DFT results

c-In2O3, N–N defect pair (N_O–N_O), q = +1, S = 1/2, approximately C2 symmetry by r2SCAN on HSE06 geometries → N↑ − N↓ summed over all In atoms 0.03 electrons, N↑ − N↓ summed over all N atoms 0.87 electrons, N↑ − N↓ summed over all O atoms 0.10 electrons
zinc-blende InP in F-43m, vacancy of In next to a vacancy of P, charge -1, spin 1/2, about C3v symmetry by r2SCAN on HSE06 geometries (remark: this charge is never the stable one) → N↑ − N↓ summed over all In atoms 0.67 electrons, N↑ − N↓ summed over all P atoms 0.33 electrons